compound	symmetry	case	method	remark	result
GaTi3C2 MAX phase	-	-	DFT (r2SCAN)	-	density 5.26 g cm⁻³; energy above the lowest-energy combination of other phases -9 meV per atom; cohesive energy per atom 6.28 eV per atom; DOS(EF) 0.28 per eV per atom
trigonal Rb3B3C12N3H2	P321, trigonal	-	DFT (r2SCAN)	-	V/N 13.4 Å³ per atom
trigonal ScCd4KTe6	P-3m1, trigonal	-	DFT (r2SCAN)	-	formation energy -0.85 eV per atom
monoclinic Mo3Hg8O13	P2/c, monoclinic	-	r2SCAN+rVV10	without LO-TO splitting	ω_max(Γ) 931 1/cm
tetragonal Hg2GeSe4	P-42m, tetragonal	-	DFT (r2SCAN)	-	r2SCAN electronic dielectric constant 8.80
ThCr2Si2-type Ir2LaSi2	-	-	DFT (r2SCAN)	-	modulus of rigidity (G) 108 GPa; modulus of elasticity 264 GPa
monoclinic Rh2MnO4(10-2) surface	P2/m, monoclinic	-	r2SCAN+U	-	specific surface energy 1.07 J/m^2
orthorhombic WONI	Pnma, orthorhombic	-	r2SCAN+rVV10	-	V/N 20.4 Å³ per atom
cubic Nb8Ga7ScBa16O48	Fm-3m, cubic	-	DFT (r2SCAN)	-	modulus of rigidity (G) 93 GPa; modulus of elasticity 235 GPa
Sr2CaNb4O8Te	P21/m	-	DFT (r2SCAN)	-	V/N 15.3 Å³ per atom
cubic ZrC	-	-	DFT (r2SCAN)	-	signed spin polarisation of the current (majority +, minority −) 0.00 %; minimum plasma energy ħω_p over all directions 3.30 eV; maximum directional plasma frequency ωp,max 3.30 eV; ρ × λ 32.0 10⁻¹⁶ Ω m²; ρλ figure of merit along the optimum axis 32.0 10⁻¹⁶ Ω m²; ρ × λ (worst-case axis) 32.0 10⁻¹⁶ Ω m²
ScBO3	C2/c	(33-1) surface	DFT (r2SCAN)	-	specific surface energy 0.94 J/m^2
SnMoO4	P213	-	DFT (r2SCAN)	-	density 4.71 g cm⁻³; energy above the lowest-energy combination of other phases 98 meV per atom; cohesive energy per atom 5.27 eV per atom
orthorhombic Nb2TiC3	Immm, orthorhombic	-	r2SCAN with the coupling to phonons	-	γ (r2SCAN, with SOC correction if any) 7.42 mJ/(mol K²)
orthorhombic MgYCsS3	Cmcm, orthorhombic	-	r2SCAN+rVV10	-	density 3.39 g cm⁻³; energy above the lowest-energy combination of other phases 39 meV per atom; cohesive energy per atom 4.67 eV per atom
orthorhombic ZnCdAs4	F222, orthorhombic	-	r2SCAN+rVV10	-	formation energy -0.14 eV per atom